Calculated properties

r²SCAN gives Mg3BeS2Te2 [#160] a C13 of 30.80 GPa, a C33 of 97.65 GPa, a C44 of 14.84 GPa, a VRH Poisson's ratio of 0.324, a longitudinal sound velocity v_l (polycrystalline) of 4.871 km s⁻¹ and a transverse elastic wave velocity in the polycrystal of 2.485 km s⁻¹.
r²SCAN predicts that AlZnPSe [#160] has a C13 of 41.24 GPa, a C33 of 151.6 GPa, a C44 of 35.68 GPa, a VRH Poisson's ratio of 0.276, a longitudinal sound velocity v_l (polycrystalline) of 5.812 km s⁻¹ and a transverse elastic wave velocity in the polycrystal of 3.235 km s⁻¹.
r²SCAN predicts that Ir3V [#139] has a C13 of 226.6 GPa, a C33 of 580.0 GPa, a C44 of 256.1 GPa, a VRH Poisson's ratio of 0.248, a longitudinal sound velocity v_l (polycrystalline) of 5.743 km s⁻¹ and a transverse elastic wave velocity in the polycrystal of 3.323 km s⁻¹.
PBEsol gives Pd9MnW2 [#123] a C13 of 171.3 GPa, a C33 of 298.4 GPa, a C44 of 108.6 GPa, a maximum spin magnetic moment on a single atom of 4.142 μB, a VRH Poisson's ratio of 0.321 and a longitudinal sound velocity v_l (polycrystalline) of 5.038 km s⁻¹.
r²SCAN gives Sc2AgAsSe2 [#119] a C13 of 49.24 GPa, a C33 of 55.77 GPa, a C44 of 9.88 GPa, a VRH Poisson's ratio of 0.426, a longitudinal sound velocity v_l (polycrystalline) of 3.899 km s⁻¹ and a transverse elastic wave velocity in the polycrystal of 1.402 km s⁻¹.
HSE06 predicts that Al2AgBa [#166] has a C13 of 14.39 GPa, a C33 of 70.96 GPa, a C44 of 16.90 GPa, a VRH Poisson's ratio of 0.254, a longitudinal sound velocity v_l (polycrystalline) of 4.077 km s⁻¹ and a transverse elastic wave velocity in the polycrystal of 2.340 km s⁻¹.
r²SCAN+rVV10 gives ZnCoSe2 [P-4m2] (remark: not the ground state) a C13 of 16.26 GPa, a C33 of 22.97 GPa, a C44 of 14.63 GPa, a maximum spin magnetic moment on a single atom of 2.432 μB and a VRH Poisson's ratio of 0.239.
r²SCAN gives Ge2MgSSe2 [P-3m1] a C13 of 42.04 GPa, a C33 of 109.5 GPa, a C44 of 48.64 GPa, a VRH Poisson's ratio of 0.235, a longitudinal sound velocity v_l (polycrystalline) of 5.082 km s⁻¹ and a transverse elastic wave velocity in the polycrystal of 2.990 km s⁻¹.